When aqueous [Au(C2H5NO2)(OH)(H2O)2]²⁺ (square planar, singlet, ligand bound by 1 amine N, protonated at carboxyl O; ligand, in any protonation state: glycinate) is calculated with ωB97M-V/SMD//B3LYP-D4 with no outer waters, the Wiberg index of the gold–amine nitrogen bond is 0.51, the Wiberg index W_Au–OH is 0.63, the minimum gold–water Wiberg bond index is 0.27 and the WBI_max(Au–OH₂) is 0.29.